{"compound": "Y2PtGe", "space_group": "No. 11", "system": "oxygen at an interstitial site (O_i)", "method": "r²SCAN", "binding energy of one added O atom [eV]": 4.02, "volume that one added O atom takes up [Å³]": 8.8, "change of the cell's net moment with one O atom added [μB]": 0.00}
{"compound": "Mg6In2N", "space_group": "No. 123", "system": "oxygen at an interstitial site (O_i)", "method": "PBEsol", "binding energy of one added O atom [eV]": 4.40, "volume that one added O atom takes up [Å³]": -5.0, "change of the cell's net moment with one O atom added [μB]": 0.00}
{"compound": "Zn2Co3O8", "space_group": "No. 212", "system": "native oxygen interstitial (O_i)", "method": "r²SCAN", "binding energy of one added O atom [eV]": -1.25, "volume that one added O atom takes up [Å³]": 6.8, "change of the cell's net moment with one O atom added [μB]": 0.00, "size of the change of volume on adding one O atom [Å³]": 6.77}
{"compound": "C54-titanium disilicide", "system": "oxygen at an interstitial site (O_i)", "method": "r²SCAN", "binding energy of one added O atom [eV]": 1.10, "volume that one added O atom takes up [Å³]": 8.8, "change of the cell's net moment with one O atom added [μB]": 0.00}
{"compound": "wolframite-type scandium niobate", "system": "native oxygen interstitial (O_i)", "method": "r²SCAN", "binding energy of one added O atom [eV]": -1.62, "volume that one added O atom takes up [Å³]": 3.6, "change of the cell's net moment with one O atom added [μB]": 0.00}
{"compound": "ordered Hg0.25Zn0.75O", "space_group": "No. 31", "system": "native oxygen interstitial (O_i)", "method": "r²SCAN", "binding energy of one added O atom [eV]": -1.29, "volume that one added O atom takes up [Å³]": 11.0, "change of the cell's net moment with one O atom added [μB]": 0.00}
{"compound": "Sc6Sb5Te", "space_group": "No. 12", "system": "oxygen at an interstitial site (O_i)", "method": "r²SCAN+rVV10", "binding energy of one added O atom [eV]": 2.64, "volume that one added O atom takes up [Å³]": 11.3, "change of the cell's net moment with one O atom added [μB]": 0.00}
{"compound": "Pb3SnTe4", "space_group": "No. 123", "system": "oxygen at an interstitial site (O_i)", "method": "r²SCAN+rVV10", "binding energy of one added O atom [eV]": 0.89, "volume that one added O atom takes up [Å³]": 17.7, "change of the cell's net moment with one O atom added [μB]": 0.00}
{"compound": "CaGdO2", "space_group": "R-3m", "system": "interstitial O", "method": "r²SCAN", "binding energy of one added O atom [eV]": 4.00, "volume that one added O atom takes up [Å³]": 17.2, "change of the cell's net moment with one O atom added [μB]": 0.17}
{"compound": "iron pyroborate", "space_group": "No. 2", "system": "native oxygen interstitial (O_i)", "method": "r²SCAN+U", "binding energy of one added O atom [eV]": 1.48, "volume that one added O atom takes up [Å³]": -6.6, "change of the cell's net moment with one O atom added [μB]": 2}
{"compound": "ScHf2Sn", "space_group": "No. 63", "system": "oxygen at an interstitial site (O_i)", "method": "r²SCAN", "binding energy of one added O atom [eV]": 5.66, "volume that one added O atom takes up [Å³]": -0.5, "change of the cell's net moment with one O atom added [μB]": 0.00}
{"compound": "alpha-aluminum oxide", "system": "native oxygen interstitial (O_i)", "method": "r²SCAN", "binding energy of one added O atom [eV]": -3.89, "volume that one added O atom takes up [Å³]": 7.7, "change of the cell's net moment with one O atom added [μB]": 0.00}
{"compound": "Co9Ge4B2", "space_group": "I-42m", "system": "interstitial O", "method": "r²SCAN", "binding energy of one added O atom [eV]": 0.25, "volume that one added O atom takes up [Å³]": 12.7, "change of the cell's net moment with one O atom added [μB]": 3.76}
{"compound": "ordered Ge0.1875Si0.8125", "space_group": "No. 1", "system": "oxygen at an interstitial site (O_i)", "method": "r²SCAN", "remark": "with the framework broken", "binding energy of one added O atom [eV]": 2.91}
{"compound": "Sr11LaFe6Mo6O36", "space_group": "No. 1", "system": "native oxygen interstitial (O_i)", "method": "r²SCAN+U", "binding energy of one added O atom [eV]": -1.10, "volume that one added O atom takes up [Å³]": 10.3, "change of the cell's net moment with one O atom added [μB]": 0.00, "size of the change of volume on adding one O atom [Å³]": 10.34}
{"compound": "Hf3C2O", "space_group": "No. 12", "system": "native oxygen interstitial (O_i)", "method": "r²SCAN", "binding energy of one added O atom [eV]": 3.49, "volume that one added O atom takes up [Å³]": 10.6, "change of the cell's net moment with one O atom added [μB]": 0.00}
{"compound": "Co3Ni2", "space_group": "No. 166", "system": "oxygen at an interstitial site (O_i)", "method": "r²SCAN", "binding energy of one added O atom [eV]": 0.14, "volume that one added O atom takes up [Å³]": 10.0, "change of the cell's net moment with one O atom added [μB]": 0.75}
{"compound": "MoPt3Si4", "space_group": "No. 62", "system": "oxygen at an interstitial site (O_i)", "method": "r²SCAN", "binding energy of one added O atom [eV]": 0.78, "volume that one added O atom takes up [Å³]": 11.0, "change of the cell's net moment with one O atom added [μB]": 0.00}
{"compound": "Mo8Ga41", "space_group": "No. 148", "system": "oxygen at an interstitial site (O_i)", "method": "r²SCAN", "binding energy of one added O atom [eV]": 2.78, "volume that one added O atom takes up [Å³]": 12.8, "change of the cell's net moment with one O atom added [μB]": 0.00}
{"compound": "ordered W0.25Mo0.75", "space_group": "No. 225", "system": "oxygen at an interstitial site (O_i)", "method": "LDA", "binding energy of one added O atom [eV]": 0.61, "volume that one added O atom takes up [Å³]": 8.1, "change of the cell's net moment with one O atom added [μB]": 0.00}
{"compound": "ordered Sn0.5Ge0.25Si0.25", "space_group": "No. 122", "system": "oxygen at an interstitial site (O_i)", "method": "r²SCAN", "remark": "with the framework broken", "binding energy of one added O atom [eV]": 2.38}
{"compound": "CaRu2B2", "space_group": "No. 139", "system": "oxygen at an interstitial site (O_i)", "method": "r²SCAN", "binding energy of one added O atom [eV]": 3.64, "volume that one added O atom takes up [Å³]": -1.4, "change of the cell's net moment with one O atom added [μB]": 0.00}
{"compound": "Ti7SiN8", "space_group": "No. 225", "system": "oxygen at an interstitial site (O_i)", "method": "r²SCAN", "remark": "with the framework broken", "binding energy of one added O atom [eV]": 0.54}
{"compound": "Ca2Zr3O8", "space_group": "C2/m", "system": "interstitial O", "method": "r²SCAN", "binding energy of one added O atom [eV]": -0.69, "volume that one added O atom takes up [Å³]": 3.6, "change of the cell's net moment with one O atom added [μB]": 0.00}
{"compound": "β-Ga2Se3", "space_group": "Cc", "system": "interstitial O", "method": "r²SCAN", "binding energy of one added O atom [eV]": 0.63, "volume that one added O atom takes up [Å³]": 11.7, "change of the cell's net moment with one O atom added [μB]": 0.00}
{"compound": "Fe5B2", "space_group": "No. 65", "system": "oxygen at an interstitial site (O_i)", "method": "r²SCAN", "binding energy of one added O atom [eV]": 0.92, "volume that one added O atom takes up [Å³]": 11.1, "change of the cell's net moment with one O atom added [μB]": 1.7}
{"compound": "TaW7", "space_group": "P4/mmm", "system": "interstitial O", "method": "BEEF-vdW", "binding energy of one added O atom [eV]": 0.05, "volume that one added O atom takes up [Å³]": 7.6, "change of the cell's net moment with one O atom added [μB]": 0.00}
{"compound": "FeGa", "space_group": "No. 166", "system": "oxygen at an interstitial site (O_i)", "method": "r²SCAN", "binding energy of one added O atom [eV]": 1.18, "volume that one added O atom takes up [Å³]": 8.9, "change of the cell's net moment with one O atom added [μB]": 0.40}
{"compound": "Ti3MoRe2", "space_group": "No. 65", "system": "oxygen at an interstitial site (O_i)", "method": "r²SCAN", "binding energy of one added O atom [eV]": 3.92, "volume that one added O atom takes up [Å³]": 6.2, "change of the cell's net moment with one O atom added [μB]": 0.00}
{"compound": "Y4Si3", "space_group": "I-43d", "system": "interstitial O", "method": "r²SCAN", "binding energy of one added O atom [eV]": 3.83, "volume that one added O atom takes up [Å³]": 9.4, "change of the cell's net moment with one O atom added [μB]": 0.00}
{"compound": "Nb2Be3Si", "space_group": "No. 69", "system": "oxygen at an interstitial site (O_i)", "method": "r²SCAN", "binding energy of one added O atom [eV]": 1.83, "volume that one added O atom takes up [Å³]": 6.5, "change of the cell's net moment with one O atom added [μB]": 0.00}
{"compound": "BiIn4Te3", "space_group": "No. 139", "system": "oxygen at an interstitial site (O_i)", "method": "r²SCAN+rVV10", "binding energy of one added O atom [eV]": 1.35, "volume that one added O atom takes up [Å³]": 12.5, "change of the cell's net moment with one O atom added [μB]": 0.00}